Q: What does PET-OMAD-S (machine-learned potential) give for ordered Mg<sub>0.25</sub>Zn<sub>0.75</sub>O [Cm] ((100) biaxial strain, ε = -1.5%)?
A: The ΔE vs. the undeformed cell is 3.650 meV per atom and the average in-plane stress (tensile positive) is -3.192 GPa.

Q: What does DFT-PBEsol give for BeZn3Te4 [P3m1] (+1.8% shear strain between [1-100] and [0001])?
A: The lowest q = 0 optical phonon frequency ν<sub>opt</sub> (minus sign if imaginary) is 33.22 cm⁻¹.